Computed values

reaction Ni(CH2CHCH2)Cp(g) + SiH2I2(g) → NiSi(s) + 8/5 CpH(g) + 1/5 H2(g) + 2 HI(g)
functional: rev-vdW-DF2
remark: this method missed its lab check, putting depositions too far uphill
ΔE_elec of reaction: -0.08 eV
Gibbs free energy of reaction at 200 °C and 1 bar partial pressure of each gas: -1.28 eV
Gibbs free energy of reaction at 300 °C and 1 bar partial pressure of each gas: -1.50 eV
Gibbs free energy of reaction at 400 °C and 1 bar partial pressure of each gas: -1.71 eV

reaction Ru(cod)(CO)3(g) + 8 O2(g) → Ru(s) + 8 CO2(g) + 3 CO(g) + 6 H2(g), cod: 1,5-cyclooctadiene
functional: rev-vdW-DF2
remark: this method missed its lab check, putting depositions too far uphill
ΔE_elec of reaction: -28.56 eV
Gibbs free energy of reaction at 200 °C and 1 bar partial pressure of each gas: -34.54 eV
Gibbs free energy of reaction at 300 °C and 1 bar partial pressure of each gas: -35.55 eV
Gibbs free energy of reaction at 400 °C and 1 bar partial pressure of each gas: -36.59 eV

the reaction Al(N(CH3)2)3(g) + IrF6(g) + 3/2 H2(g) → IrAl(s) + 3 CH3NCH2(g) + 6 HF(g)
functional: rev-vdW-DF2
remark: this method missed its lab check, putting depositions too far uphill
ΔE_elec of reaction: -3.50 eV
Gibbs free energy of reaction at 200 °C and 1 bar partial pressure of each gas: -7.71 eV
Gibbs free energy of reaction at 300 °C and 1 bar partial pressure of each gas: -8.55 eV
Gibbs free energy of reaction at 400 °C and 1 bar partial pressure of each gas: -9.40 eV

reaction TaCl5(g) + 3/2 Si3H8(g) → TaSi2(s) + 5/2 SiCl2(g) + 6 H2(g)
functional: optB88-vdW//rev-vdW-DF2
remark: this method missed its lab check, putting depositions too far uphill
ΔE_elec of reaction: 2.01 eV
Gibbs free energy of reaction at 200 °C and 1 bar partial pressure of each gas: -1.61 eV
Gibbs free energy of reaction at 300 °C and 1 bar partial pressure of each gas: -2.29 eV
Gibbs free energy of reaction at 400 °C and 1 bar partial pressure of each gas: -2.97 eV